## free-standing (101) slab of polar orthorhombic (Pca21) ZrO2 with 8 cation layers, polarization along c, H2O adsorbed on both sides, 3 per side per 37 Å² surface cell
r2SCAN on r2SCAN+rVV10 geometries results
remark: not checked against measurements
parent-crystal ΔE vs. bulk monoclinic (P21/c): 50.0 meV per cation

## t-Hf0.5Zr0.5O2 (112) slab in vacuum (P42/nmc, 8 cation layers), indexed with a = 3.6 Å, b = 3.6 Å, c = 5.2 Å, alternating Hf/Zr layers, coverage of 5 H2O per 37 Å² surface cell on each side
r2SCAN+rVV10 results
remark: not checked against measurements
parent-crystal ΔE vs. bulk monoclinic (P21/c): 94.9 meV per cation

## a free-standing (001) film of 6 cation layers cut from polar orthorhombic (Pca21) HfO2, polar axis c, with 3 H2O taken up on each face per 26 Å² cell, faces named by its polarization as cut
r2SCAN on r2SCAN+rVV10 geometries results
remark: not checked against measurements
parent-crystal ΔE vs. bulk monoclinic (P21/c): 61.7 meV per cation